{"compound": "Y,Mo-codoped polar orthorhombic ZrO₂ (Pca2₁) with 12.5% Y and 6.25% Mo on the cation sites", "system": "stress-free, one Zr₂₆Y₄Mo₂O₆₄ SQS, homogeneous ferroelectric reversal along the tetragonal-mediated path", "method": "HSE06 on r2SCAN+rVV10 geometries", "calculated E_gap (at the transition state) [eV]": 3.25}
{"compound": "Al₀.₆₇Sc₀.₃₃N in the NaCl (B1) structure containing 4.17% calcium and 4.17% silicon on the metal sites", "system": "no applied stress, one SQS realization with cell contents Al₂₈Sc₁₆Si₂Ca₂N₄₈", "method": "LDA", "remark": "the same calculation in HSE06 missed its lab check", "calculated E_gap (counting any defect levels) [eV]": 0.91}
{"compound": "Sr-substituted anatase TiO₂ with 2 Sr on the Ti sublattice and 2 vacancies on the O sublattice per 8 f.u.", "system": "energetically most favorable arrangement found, stress-free cell (P-1)", "method": "HSE06 on r2SCAN+rVV10 geometries", "remark": "not checked against measurements; the anatase cell is probably only metastable; the anatase cell is partly reconstructed", "calculated E_gap [eV]": 4.22}
{"compound": "zinc blende GaN with Lu on 8.33% of the cation sites", "system": "stress-free, one quasi-random Ga44Lu4N48 cell", "method": "HSE06 on r2SCAN+rVV10 geometries", "remark": "this method missed its lab check", "calculated E_gap (counting any defect levels) [eV]": 3.12}
{"compound": "AlN in the NaCl (B1) structure containing 33.3% magnesium and 16.7% tantalum on the metal sites", "system": "no applied stress, one SQS realization with cell contents Al₂₄Mg₁₆Ta₈N₄₈", "method": "LDA", "remark": "the same calculation in HSE06 missed its lab check", "calculated E_gap (counting any defect levels) [eV]": 0.98}
{"compound": "h-BN-like ZnO with 8.33% Mg substitution on the cation sublattice, layers constrained to be planar", "system": "no applied stress, one SQS realization with cell contents Zn₄₄Mg₄O₄₈", "method": "LDA", "remark": "the same calculation in HSE06 missed its lab check", "calculated E_gap (counting any defect levels) [eV]": 1.15}
{"compound": "polar orthorhombic (Pca21) ZrO2 with Sr on 3.12% of the cation sites and compensating vacancies on 1.56% of the O sites", "system": "(001) film at -1% biaxial strain, one quasi-random Zr31SrO63 cell", "method": "HSE06 on r2SCAN+rVV10 geometries", "remark": "not checked against measurements", "calculated E_gap (counting any defect levels) [eV]": 5.12}
{"compound": "Ti-substituted HfO₂ with the tetragonal P42/nmc structure and an Ti cation fraction of 6.25%", "system": "epitaxially strained to the (001) plane of the polar phase at -3% biaxial strain, in its own lowest-energy orientation, single Hf₃₀Ti₂O₆₄ SQS", "method": "PBEsol", "remark": "not checked against measurements; the tetragonal cell is distorted, and is tetragonal only on average", "calculated E_gap (counting any defect levels) [eV]": 3.46}
{"compound": "wurtzite Al₀.₆₇Sc₀.₃₃N doped with 16.7% Lu on the cation sites", "system": "no applied stress, one SQS realization with cell contents Al₂₄Sc₁₆Lu₈N₄₈", "method": "HSE06", "remark": "this method missed its lab check", "calculated E_gap (counting any defect levels) [eV]": 4.11}
{"compound": "wurtzite-type AlN with strontium substituted on 4.17% and tin on 4.17% of the cation sites", "system": "no applied stress, one SQS realization with cell contents Al₄₄Sr₂Sn₂N₄₈", "method": "r2SCAN", "remark": "the same calculation in HSE06 missed its lab check", "calculated E_gap (counting any defect levels) [eV]": 3.29}
{"compound": "Mg-doped polar orthorhombic ZrO₂ (Pca2₁) with Mg on 3.12% of cation sites and charge-compensating vacancies on 1.56% of O sites", "system": "uniform cation-plane-crossing switching path through Pbcm (oxygen crosses), (111) film, ε_biax = +1%, one quasirandom Zr₃₁MgO₆₃ cell", "method": "HSE06 on r2SCAN+rVV10 geometries", "calculated E_gap (at the transition state) [eV]": 4.91}
{"compound": "P42/nmc-phase ZrO₂ whose cation sites are 3.12% Ba and whose O sites are 1.56% vacant, the vacancies compensating the dopant", "system": "epitaxially strained to the (111) plane of the polar phase at +2% biaxial strain, in its own lowest-energy orientation, single Zr₃₁BaO₆₃ SQS", "method": "LDA", "remark": "not checked against measurements; the tetragonal cell is distorted, and is tetragonal only on average", "calculated E_gap (counting any defect levels) [eV]": 3.53}
{"compound": "tin-doped wurtzite Zn₀.₆₇Mg₀.₃₃O (2.08% of the cation sites) with 2.08% compensating cation vacancies", "system": "zero stress, single Zn₃₀Mg₁₆SnO₄₈ SQS, lowest-energy unconstrained switching path found, 48 f.u. reversed", "method": "HSE06 on r2SCAN+rVV10 geometries", "calculated E_gap (at the transition state) [eV]": 3.41}
{"compound": "zinc blende GaN with Ca on 16.7% of the cation sites and Hf on 16.7% of the cation sites", "system": "stress-free, one quasi-random Ga32Ca8Hf8N48 cell", "method": "HSE06 on r2SCAN+rVV10 geometries", "remark": "this method missed its lab check", "calculated E_gap (counting any defect levels) [eV]": 2.59}
{"compound": "wurtzite Al0.67Sc0.33N with La on 16.7% of the cation sites", "system": "stress-free, one quasi-random Al24Sc16La8N48 cell, uniform polarization reversal through the layered hexagonal structure", "method": "HSE06 on r2SCAN+rVV10 geometries", "calculated E_gap (at the transition state) [eV]": 2.12}
{"compound": "tetragonal (P42/nmc) Hf0.5Zr0.5O2 with La on 6.25% of the cation sites, compensating vacancies on 1.56% of the O sites and uncompensated vacancies on 3.12% of the O sites", "system": "stress-free, one quasi-random Hf15Zr15La2O61 cell", "method": "LDA", "remark": "not checked against measurements; the tetragonal cell is distorted, and is tetragonal only on average", "calculated E_gap (counting any defect levels) [eV]": 1.06}